Computed values

formula; symmetry; system; method; result
cubic AlFeNbOs; #216; -; r²SCAN; formation energy -0.4 eV per atom
monoclinic O5SiW; #15; -; HSE; least vertical distance from the electrons' band to the next, near its edge, in HSE06, up to 5 eV 0.31 eV
tetragonal AlN4VZn2; #82; -; r²SCAN; "shear modulus 83.7 GPa; Young's modulus 218 GPa"
SrCa2O3; Immm; interstitial Ru; the study of a defect (r2SCAN, against HSE06's band edges); "defect's formation energy in mid-gap, under the growth that favours it 7.16 eV; mid-gap cost of interstitial Ru from its element 7.16 eV"
rhombohedral PtTe8; #148; (01-15) surface plane; r2SCAN+rVV10; surface energy 0.4 J/m²
LiCa3YMg3S8; R-3m; -; r²SCAN; formation energy -2.1 eV per atom
monoclinic HgMnO12Te3; #13; -; r2SCAN+U; density 5.84 g/cm³
NaSr6Ni8Ir2Zn3Si2; P-3m1; -; r2SCAN+rVV10; "elongation of the equilibrium shape 1; flatness of the equilibrium shape 3.45; share of the equilibrium shape on its main form of face 65 %; mean surface energy of the equilibrium shape 0.62 J/m²; formation energy of a 5 nm particle -0.132 eV per atom; sphericity of the equilibrium shape 0.70"